Computed values

r²SCAN run on Y2MgZn2 (P4/mbm) finished: width of the hyperbolic frequency range = 0.00 eV, absorptive part ε2 of the interband dielectric function averaged from 800 to 2500 nm = 39